Calculated properties

With PBEsol, we obtain for an C atom in an interstitial site of the asymmetric 70° (10 $\bar{6}$ $\bar{4}$ 1)/(8 $\bar{6}$ $\bar{2}$ $\bar{9}$) GB in hcp Ru (site ranked 2 of 94 by stability with a machine-learned interatomic potential (1 = most stable), 0.99 solute atoms/nm²) (remark: not checked against measurements) an E$_{seg}$ relative to the most stable site in bulk Ru (negative if bound) of -1.71 eV.
Calculations on the reaction CNH* → CN* + H* on Si-terminated ZrSi2(021) (axes c < a < b) with RPBE//rev-vdW-DF2 (remark: not checked against measurements) yield a reaction energy at infinite separation of the adsorbed species of -0.67 eV.